AgHg2AlTe4 [I-42m] / PET-MAD-S 1.6+D3(BJ) (machine-learned potential) / second-order elastic constant C44: 18.75 GPa / polycrystalline Poisson's ratio ν (Hill average): 0.370 / longitudinal acoustic velocity (polycrystalline average): 3.047 km/s / polycrystalline transverse sound velocity: 1.384 km/s / θD from the mean sound velocity: 145.6 K
TiRuPtAl [P4mm] / PET-OMat-S (machine-learned potential) / second-order elastic constant C44: 83.63 GPa / polycrystalline Poisson's ratio ν (Hill average): 0.324 / longitudinal acoustic velocity (polycrystalline average): 5.349 km/s / polycrystalline transverse sound velocity: 2.730 km/s / θD from the mean sound velocity: 371.7 K
ZrNbSb [I4/mmm] / PET-OMAD-S (machine-learned potential) / second-order elastic constant C44: 36.48 GPa / polycrystalline Poisson's ratio ν (Hill average): 0.380
LaPdGa [P-6m2] / MACE-MPA-0 (machine-learned potential) / second-order elastic constant C44: 25.35 GPa / polycrystalline Poisson's ratio ν (Hill average): 0.398
In4GaAs5 [I-4] / MACE-MPA-0 (machine-learned potential) / second-order elastic constant C44: 32.75 GPa / polycrystalline Poisson's ratio ν (Hill average): 0.318 / empirically estimated Vickers hardness: 3.377 GPa / longitudinal acoustic velocity (polycrystalline average): 3.991 km/s / polycrystalline transverse sound velocity: 2.061 km/s / θD from the mean sound velocity: 224.9 K
Cu4PdO8 [F-43m] / r2SCAN / second-order elastic constant C44: 43.98 GPa / highest Γ-point phonon frequency of the simulation cell: 622.0 cm-1 / maximum atom-resolved spin moment: 1.315 μB / alloy formation enthalpy from the F-43m parent compounds Cu5O8 and Pd5O8: 68.84 meV/atom / polycrystalline Poisson's ratio ν (Hill average): 0.386 / longitudinal acoustic velocity (polycrystalline average): 5.510 km/s
AgSn4Sb5 [I4/mmm] / PET-OMat-S (machine-learned potential) / second-order elastic constant C44: 9.31 GPa / polycrystalline Poisson's ratio ν (Hill average): 0.319 / longitudinal acoustic velocity (polycrystalline average): 3.451 km/s / polycrystalline transverse sound velocity: 1.780 km/s / θD from the mean sound velocity: 194.3 K
AgAl7 [R-3m] / EAM (force field) / second-order elastic constant C44: 25.28 GPa / polycrystalline Poisson's ratio ν (Hill average): 0.354 / longitudinal acoustic velocity (polycrystalline average): 5.695 km/s / polycrystalline transverse sound velocity: 2.708 km/s / θD from the mean sound velocity: 355.4 K
BaAlSiF [P4/nmm] / SevenNet-l3i5 (machine-learned potential) / second-order elastic constant C44: 20.14 GPa / polycrystalline Poisson's ratio ν (Hill average): 0.333 / longitudinal acoustic velocity (polycrystalline average): 4.314 km/s / polycrystalline transverse sound velocity: 2.160 km/s / θD from the mean sound velocity: 257.2 K
Ti2Co6B [Fm-3m] / PBEsol / second-order elastic constant C44: 120.9 GPa / maximum atom-resolved spin moment: 0.150 μB / polycrystalline Poisson's ratio ν (Hill average): 0.282 / longitudinal acoustic velocity (polycrystalline average): 6.830 km/s / polycrystalline transverse sound velocity: 3.763 km/s / θD from the mean sound velocity: 569.8 K
Sr2Ca2Zn3 [R-3m] / PET-OMat-S (machine-learned potential) / second-order elastic constant C44: 13.87 GPa / polycrystalline Poisson's ratio ν (Hill average): 0.281 / longitudinal acoustic velocity (polycrystalline average): 3.191 km/s / polycrystalline transverse sound velocity: 1.760 km/s / θD from the mean sound velocity: 184.6 K
Fe2Co3Ge [P-3m1] / PET-OMat-S (machine-learned potential) / second-order elastic constant C44: 63.01 GPa / polycrystalline Poisson's ratio ν (Hill average): 0.312 / longitudinal acoustic velocity (polycrystalline average): 5.567 km/s / polycrystalline transverse sound velocity: 2.908 km/s / θD from the mean sound velocity: 426.9 K
CdPbP2 [I-42d] / PET-MAD-S 1.6+D3(BJ) (machine-learned potential) / second-order elastic constant C44: 31.88 GPa / highest Γ-point phonon frequency of the simulation cell: 308.1 cm-1 / polycrystalline Poisson's ratio ν (Hill average): 0.331 / longitudinal acoustic velocity (polycrystalline average): 3.863 km/s / polycrystalline transverse sound velocity: 1.940 km/s / θD from the mean sound velocity: 217.0 K
TiVWFe9 [R3m] / PET-OMat-S (machine-learned potential) / second-order elastic constant C44: 44.30 GPa / highest Γ-point phonon frequency of the simulation cell: 316.1 cm-1 / polycrystalline Poisson's ratio ν (Hill average): 0.358 / longitudinal acoustic velocity (polycrystalline average): 4.499 km/s / polycrystalline transverse sound velocity: 2.114 km/s / θD from the mean sound velocity: 314.0 K
VSnO4 [I4_1md] / PET-OMat-S (machine-learned potential) / second-order elastic constant C44: 94.97 GPa / polycrystalline Poisson's ratio ν (Hill average): 0.301 / longitudinal acoustic velocity (polycrystalline average): 7.486 km/s / polycrystalline transverse sound velocity: 3.996 km/s / θD from the mean sound velocity: 589.8 K
Mg8Ga [I4/mmm] / MACE-MPA-0 (machine-learned potential) / second-order elastic constant C44: 21.52 GPa / polycrystalline Poisson's ratio ν (Hill average): 0.319 / longitudinal acoustic velocity (polycrystalline average): 5.060 km/s / polycrystalline transverse sound velocity: 2.609 km/s / θD from the mean sound velocity: 310.5 K